r2SCAN gives CaScGa2 (No. 38) a closest Ga–Ga contact distance of 2.56 Å, a dNN(Sc–Ga) of 2.96 Å and a dNN(Ca–Ga) of 3.00 Å.
r2SCAN gives Mg3Zn (No. 63) a volume per atom of 20 Å³/atom.
r2SCAN predicts that Zr5Sn3O (P63/mcm) has an interband imaginary permittivity ε″ at 3 eV of 14 and an interband imaginary permittivity ε″ at 5 eV of 9.8.
r²SCAN+SOC gives pyrochlore Sn2Ta2O7 a valence-band spin splitting of 0.00 meV, a VB spin-splitting coefficient α of 0.00 eV Å, a conduction-band spin splitting of 0.00 meV and a spin-splitting coefficient α for conduction electrons of 0.00 eV Å.
r2SCAN gives Ta7(P2O7)8 (No. 2) a total ms (with SOC) of 2.86 μB per formula unit.
r2SCAN gives BaSrZnN2 (No. 107) a volume per atom of 21 Å³/atom.
HSE06 predicts that SrYScTe4 (P2/m) has a theoretical Eg of 1.0 eV.
r2SCAN predicts that LaMg5Ga3 (No. 63) has a La 5d electron count per atom (filled states) of 2.1, a centroid of the occupied La 5d PDOS (EF = 0) of -1.85 eV, a La 4f electron count per atom (filled states) of 0.1, a centroid of the occupied La 4f PDOS (EF = 0) of -1.00 eV, a Ga 4s electron count per atom (filled states) of 1.5 and a centroid of the occupied Ga 4s PDOS (EF = 0) of -6.30 eV.
r2SCAN gives Hf3ZrN (Immm) a dNN(Hf–N) of 2.21 Å and a dNN(Zr–N) of 2.26 Å.
r2SCAN predicts that KCe(NH2)4 (C2/c) has a mh* (∥ c) of 28 m0.
r²SCAN+rVV10 predicts that PtRhTe3 (No. 166) has a formation energy from the elements of -0.4 eV/atom.
r2SCAN predicts that VRhPdCu (No. 99) has a density of electronic states at εF of 0.34 per eV per atom.